We ran r2SCAN meta-GGA on diamond (Fd-3m) with In on 3.12% of the C sites (5.5×10²¹ cm⁻³) (periodic array of neutral dopants, at the undoped r2SCAN lattice, no spin-orbit coupling) (remark: not checked against measurements; its carriers are neither clearly free nor bound; the valence band edge is ill-defined) and found that its computed mean position of the second-lowest impurity band in the band gap with respect to the valence band top is 0.76 eV, its computed onset of the second-lowest impurity band in the band gap above the VBM is 0.31 eV, its computed top of the next-to-lowest impurity band within the gap, referenced to the VBM is 1.48 eV, its electron occupancy of the next-to-lowest impurity band in the gap is 76 %, its fraction of the second-lowest impurity band in the gap localized on In is 26 % and its fraction on the neighbours of In of the second-lowest impurity band in the gap is 36 %.
We ran HSE06 on r2SCAN geometries on Ga-core undissociated 60° dislocation with Te on the As site, in GaAs (gallium(III) arsenide) (space group F-43m) (Burgers vector 1/2⟨110⟩, line along ⟨110⟩, glide plane (111), core structure: glide set, with a 5/7 ring and a single period, one defect per 16.0 Å of line) (remark: the same calculation in r2SCAN missed its lab check in Si; includes the potential of a charged line, which depends on the cell) and found that its Eb to the dislocation (q = +1, Eb > 0 attractive) is 0.29 eV.
We ran rev-vdW-DF2 on Rh(CH2CHCH2)3 adsorbed on the Rh(111) surface precovered with 3.8 × 10^14 N atoms/cm² (simulation cell of 1.57 nm² in the surface plane) and found that its net QTAIM charge on the adsorbate is 0.37 e, its adsorption-induced work function change is -1.81 eV and its largest harmonic frequency of the adsorbed species is 3131 cm^-1.
We ran HSE06 hybrid DFT on a substitutional vanadium impurity at the titanium site in anatase titania (space group I41/amd) (spin-polarized, total moment 0 μB at charge state +1 and 1 μB at charge state 0) (remark: the host also self-traps holes; such energies were too low in their lab check) and found that its vertical photoluminescence energy for hole capture at charge 0 is 1.13 eV and its vertical photoionisation energy for hole release from charge state +1 is 3.22 eV.